Simulation summary

formula & symmetry & system & method & remark & result \\
\hline
vitreous Ga$_{2}$O$_{3}$ & - & one triplet O2 molecule, energetically preferred site in one glass model, centered 2.13 Å from the nearest atom of the unperturbed network, closest approach O–O at 2.50 Å & PBE0-D3(BJ) on r2SCAN+rVV10 geometries & not checked against measurements; a learned potential made the glass; bonds of the glass change; the search can miss sites where the gas takes an electron or reacts & incorporation energy relative to the isolated gas species (negative if bound) 0.89 eV \\
excess Sn atom in non-crystalline Zr$_{41}$Si$_{11}$N$_{48}$ & - & relaxed from the largest voids, site-averaged & r2SCAN & not checked against measurements; a learned potential made the glass & formation energy in the Sn-rich limit (bulk Sn reference) 1.23 eV \\
Pd$_{2}$Si & P$\bar{6}$2m, no. 189 & substitutional osmium impurity at the palladium site (OsPd), most stable of the symmetry-inequivalent sites & optB86b-vdW on r2SCAN geometries & not checked against measurements & solution energy of Os relative to bulk Os and bulk Pd 1.55 eV \\
V & Im-3m & interstitial Cl, most stable site, Cl next to 6 V, Cl taken from Cl2 gas & r2SCAN+rVV10 on rescaled r2SCAN geometries & not checked against measurements; run without spin, though r2SCAN would give the crystal moments & solution energy without ZPE correction 0.58 eV; ZPE-corrected solution energy (ZPE from r2SCAN) 0.64 eV \\
Mo$_{3}$Al & Pm$\bar{3}$n, no. 223 & substitutional lithium impurity at the molybdenum site (LiMo) & RPBE on r2SCAN geometries & not checked against measurements & solution energy of Li relative to bulk Li and bulk Mo 1.69 eV \\
excess Mg atom in non-crystalline Ga$_{2}$O$_{3}$ & - & +2 charge state, Fermi level at the middle of the gap, averaged over supercells using the most stable site in each & PBEsol on r2SCAN geometries & not checked against measurements; a learned potential made the glass & formation energy in the Mg-rich limit (bulk Mg reference) -4.84 eV; E$_{sol}$ vs. isolated Mg atom -6.55 eV \\
TaN & P$\bar{6}$2m, no. 189 & substitutional bismuth impurity at the nitrogen site (BiN) & r2SCAN & not checked against measurements; may not be converged with the cell's size & E$_{sol}$(Bi) vs. bulk Bi and N$_{2}$ 13.36 eV \\
vitreous Ta$_{3}$N$_{5}$ & - & one triplet O2 molecule, most stable location in one simulation box, center-to-nearest-atom distance in undisturbed glass: 2.7 Å, shortest contact: O···N 2.73 Å & r2SCAN on r2SCAN+rVV10 geometries & not checked against measurements; a learned potential made the glass; the search can miss sites where the gas takes an electron or reacts; for the intact gas, which may also react with the glass & incorporation energy relative to the isolated gas species (negative if bound) 0.12 eV \\
TiTaN$_{2}$ & I4$_{1}$/amd, no. 141 & substitutional beryllium impurity at the titanium site (BeTi), atomically ordered alloy & optB86b-vdW on r2SCAN geometries & not checked against measurements & solution energy of Be relative to bulk Be and bulk Ti 2.18 eV \\
TaB2 & P6/mmm & interstitial Ru & optB86b-vdW on r2SCAN geometries & not checked against measurements; it pushes an atom of B off its site & Ru defect formation energy (reference: elemental bulk Ru) 6.21 eV \\
Si$_{28}$B$_{24}$N$_{54}$C$_{8}$H$_{10}$ model of amorphous SiBCN with 8 at.% hydrogen & - & one NO molecule, most stable location in one simulation box, center-to-nearest-atom distance in undisturbed glass: 2.7 Å, shortest contact: O···H 2.48 Å & r2SCAN on r2SCAN+rVV10 geometries & not checked against measurements; the glass is a bond-switching model; the search can miss sites where the gas takes an electron or reacts; for the intact gas, which may also react with the glass & incorporation energy relative to the isolated gas species (negative if bound) -0.17 eV \\
RhAl & Pm$\bar{3}$m, no. 221 & substitutional cadmium impurity at the rhodium site (CdRh), Δμ$_{i}$ ≤ 0 and vacancy E$_{f}$ ≥ 0 as the only bounds on the rich limits, no limits from other compounds & r2SCAN & not checked against measurements; may not be converged with the cell's size & solution energy of Cd under Rh-rich conditions, relative to bulk Cd 3.74 eV; solution energy of Cd under Al-rich conditions, relative to bulk Cd 1.96 eV \\